Computed values

Within HISS, the (100) surface of CaLa2Ni2 (Cmmm) (6.2 Å film) is found to have an E_vac − EF of 2.77 eV.

Within HISS, the Au₂Pd₅Zn₂ (010) surface (C2/m, no. 12) (7.9 Å film) is found to have a theoretical bandgap energy of 0.00 eV.

An Al_Fe center in B₂Fe₂Ni (P4/mbm, no. 127) (1 in 16) was studied in HSE06 (remark: doubtful: it includes the strain energy of another functional's geometry), where its substitution energy E_sub equals -0.08 eV.

Within PBEsol, a neutral Srᵢ center in Ca₂Se₄SrY (P2/m, no. 10) (32-atom cell) is found to have a DOS near EF (about ±0.4 eV) of 0.322 states/eV per atom.

Within HSE06, a (101̄0)-cut slab of AlAuNiZr (about 11 Å thick, with Zn for the outermost Au) is found to have a DOS near EF (about ±0.2 eV) of 0.361 states/eV per atom.

Mo₂Zr Laves phase was studied in r2SCAN, where its DOS near EF (about ±0.4 eV) equals 0.572 states/eV per atom.

Within PBEsol0, Fe substituting for Si in high-pressure clinoenstatite (MgSiO3) (C2/c) (25% Fe) is found to have a theoretical largest spacing between adjacent energy levels near the Fermi level of 2.879 eV, a theoretical HOMO-LUMO gap of 2.879 eV, a cell spin magnetic moment of 4 μB and a maximum local spin moment of 3.431 μB. Measurements on undoped MgSiO3 (enstatite, Pbca) find a band gap of 8.8 eV (300 K, normal-incidence specular reflectance).

Within PBEsol, MnNSiY (P4/nmm, no. 129) (remark: without LO-TO splitting) is found to have a highest Γ-point phonon frequency of 811 1/cm.

AgCuAlInTe4 (I-4) was studied in r2SCAN, where its formation enthalpy equals -0.39 eV atom⁻¹.

Within HSEsol, the (100) surface of EuRh2Ge2 (I4/mmm) (6.2 Å film) is found to have an E_vac − EF of 4.10 eV.

the Au₂La₃Mg₃Pd (101̄0) surface (P6̄2m, no. 189) (13.4 Å film) was studied in r²SCAN+SOC (remark: doubtful: it includes the strain energy of another functional's geometry), where its γ_surf equals 1.09 J/m².

the Al₂CNTa₄ (112̄0) surface (P3̄m1, no. 164) (6.0 Å film) was studied in LDA, where its E_vac − EF equals 3.68 eV.

the FeGa₄Rh₅ (110) surface (P4/mmm, no. 123) (6.3 Å film) was studied in PBEsol, where its E_vac − EF equals 4.89 eV.

Fe₃Mn (I4/mmm, no. 139) was studied in PET-OMat-S (machine-learned potential) (remark: without LO-TO splitting), where its highest Γ-point phonon frequency equals 259 1/cm.

Within PET-OMAD-S (machine-learned potential), IrRh₂Zn (I4/mmm, no. 139) is found to have a lowest zone-center optical phonon frequency (negative if imaginary) of 160.2 1/cm.

Within HSE06, a neutral Va_C center (next to 1 Si) in CGeSiSn (Pm, no. 6) (32-atom cell, from the pure elements) (remark: doubtful: it includes the strain energy of another functional's geometry) is found to have a formation energy of -0.08 eV.

Within r2SCAN, a neutral Nbᵢ center in BaNaNb₂O₆ (Cmmm, no. 65) (30-atom cell, from the pure elements) is found to have a formation energy of 3.38 eV.

A freestanding sheet of ordered HfS₁.₇₅Se₀.₂₅ (Cm, no. 8) (2 layers) was studied in rVV10, where its hole effective mass (harmonic mean over directions) equals 0.248 m₀.

Within HSE06, a Ga_Cd center (site 3 of 3) in Cd₃SSe₅Zn₃ (P3m1, no. 156) (1 in 9) is found to have a theoretical largest spacing between adjacent energy levels near the Fermi level of 1.267 eV and a theoretical HOMO-LUMO gap of 0.000 eV.

A Sn_Bi center (14-fold site) in Bi₄F₂OSr₈ (I4/mmm, no. 139) (1 in 8) was studied in PBEsol (remark: doubtful), where its cell spin magnetic moment equals 0.382 μB and its maximum local spin moment equals 0.101 μB.

Ge substituting for P in TiP2O6F2 (P-3) (1 in 6) was studied in rVV10, where its substitution energy E_sub equals 4.36 eV.

A Bi_Ge center (4-fold site) in Ge₃MgRh₄Sr₂ (C222, no. 21) (1 in 9) was studied in LDA (remark: doubtful: it includes the strain energy of another functional's geometry), where its substitution energy E_sub equals 0.69 eV.

Within HSE06, the MoO₄Zr (110) surface (I4₁/amd, no. 141) (8.8 Å film) is found to have an IP of 4.92 eV.

Within PBEsol, TcPtO4 (P21/c) is found to have a volume per atom of 10.7 Å3/atom.

Within PBEsol, ordered Ba₀.₇₅Sr₀.₂₅Si₂ (P3̄m1, no. 164) is found to have a θD from elastic constants of 351.6 K and a maximum zone-centre phonon frequency ω_max of the modelled cell of 409.5 1/cm.

Ni₃Ti₂ (Cmcm, no. 63) was studied in r²SCAN+rVV10, where its DOS near EF (about ±0.2 eV) equals 0.659 states/eV per atom.

Within PET-OMat-S (machine-learned potential), Cd₉Ce₂Y (Immm, no. 71) is found to have a formation enthalpy of -0.25 eV atom⁻¹.

Within SOGGA, the ordered Ga₀.₆Al₀.₄Sb (100) surface (C2, no. 5) (14.5 Å film) (remark: doubtful: it includes the strain energy of another functional's geometry) is found to have a γ_surf of 0.73 J/m².

A neutral Va_Al center in Al₂BiPd₉ (P4/mmm, no. 123) (48-atom cell) was studied in r2SCAN, where its mean outward relaxation of the nearest neighbours around the defect equals 0.009 Å and its largest displacement magnitude among host-lattice atoms equals 0.266 Å.

The (100) surface of GaI2 (C2) (20.6 Å film) was studied in HSE12s (remark: doubtful: it includes the strain energy of another functional's geometry), where its γ_surf equals 0.03 J/m².

O₇SeTe₂ (Pmn2₁, no. 31) was studied in PBEsol+D3, where its theoretical min. direct gap equals 3.209 eV.

ordered In₀.₆Al₀.₃Ga₀.₁P (C2, no. 5) was studied in SevenNet-0 (machine-learned potential), where its volume per atom equals 24.0 Å3/atom.